| Crystal | Space group | System | Method | VRH Poisson's ratio | Polycrystalline longitudinal elastic wave velocity v_l [km s⁻¹] | Aggregate shear-wave velocity V_S [km s⁻¹] | Θ_D (elastic) [K] |
|---|---|---|---|---|---|---|---|
| Rb₂CdZnF₆ | Fm3̄m, #225 | - | PBEsol | 0.316 | 4.725 | 2.451 | 328.7 |
| Sr₄In₆O₁₂S | I4̄3m, #217 | - | r2SCAN | 0.411 | 4.513 | 1.750 | 209.5 |
| Hf₆GeSi | Pm3̄, #200 | - | HSE06 | 0.313 | 3.928 | 2.050 | 252.0 |
| TaIr₂ | Fd3̄m, #227 | in the TaCo₂ lattice | PBEsol | 0.333 | 7.210 | 3.611 | 523.5 |